{"compound": "antifluorite magnesium germanide", "space_group": "Fm-3m, #225", "system": "point defect Re_Mg, 1 in every 16 substituted", "method": "r2SCAN+rVV10", "remark": "doubtful: the moment doesn't fit the electron count, so bands are partly filled on this k-mesh", "net spin magnetic moment per cell [μ_B]": 2.007, "maximum site-projected spin moment [μ_B]": 1.328}